DFT results

With a mean-field microkinetic model on optB88-vdW//rev-vdW-DF2 (worse than guessing on published processes), we obtain for a TiBr4/purge/SiHCl3/purge/H2/purge thermal ALD cycle for TiSi2 on C54-TiSi2(111) (Si-terminated) (doses: 10 Pa for 2 s then 100 Pa for 10 s then 100 Pa for 10 s, with 5 s purges) (remark: this model missed its lab check; saturation is unsure, as dense layers rebuild the surface; etching; that may be false, as this functional puts deposition too far uphill) a net per-cycle Si growth at 200 °C of -1.8 atoms/nm² and a net per-cycle Ti growth at 200 °C of -0.92 atoms/nm².